Simulation summary

| crystal | symmetry | system | method | remark | theoretical band gap [eV] |
|---|---|---|---|---|---|
| N2S2Sr5 | C2/m | - | HSE | - | 1.70 |
| MgS (magnesium sulphide) | P42/mnm | - | HSE | - | 4.52 |
| AsLaNiRhSn | P4/nmm | - | HSE | - | 0.00 |
| Al2CaGa | - | (001) slab, about 11 Å thick (on the ordered crystal's own axes) | v2-sregTM | - | 0.00 |
| UO2Br | Cmcm | sheet, 1 layer | HSE06+D3(BJ) | - | 2.39 |
| NOSbTh2 | - | (100) slab, about 10 Å thick, with Zr for the outermost Th | r²SCAN | - | 0.00 |
| InGa3Al2N6 | R3 | - | HSE | - | 3.26 |
| Ta3MnRu2 | P4/mmm | - | HSE | - | 0.00 |
| Gd2O3 | - | (11-20) film, about 7 Å thick, with Sc for the outermost Gd | HISS | - | 4.81 |
| C4CrMo3(100) | Imm2 | 5.7 Å film | BLYP | - | 0.00 |
| Pt2S3Se | P21/m | freestanding sheet, 1 layer | sX-LDA | - | 1.82 |
| Cu2Pd3O8 | Imm2 | - | DFT-LDA | - | 0.00 |
| D1a Ni4W(101) | - | 11.9 Å film | HISS | - | 0.00 |
| TiPd | P4/mmm | - | HSE | - | 0.00 |
| Co2Ge2ScZn(11-20) | P-3m1 | 5.9 Å film | HSE | - | 0.00 |
| Ge2SeTe | R3m | - | HSE | - | 0.53 |
| MnGa2O4 (manganese gallate) | C2/m | - | HSE | not the ground state | 2.71 |
| Sc2PBi | R-3m | (11-20) surface, 9.5 Å film | GGA-PBEsol | - | 0.00 |
| PtNi3 | R-3m | (10-10) surface, 4.5 Å film | HISS | - | 0.00 |
| Ba2HfS2Se2 | I4/mmm | - | sX-LDA | - | 0.96 |
| Al4CrHf(001) | Pmma | 13.1 Å film | HSE | - | 0.00 |
| Cr6Ge6Sc(10-11) | P6/mmm | 3.8 Å film | BEEF-vdW | - | 0.00 |
| Ca4Ge4InSn | P4/m | - | BEEF-vdW | - | 0.00 |
| In5N3P2(11-20) | R3m | 5.6 Å film | GGA-PBEsol | - | 0.50 |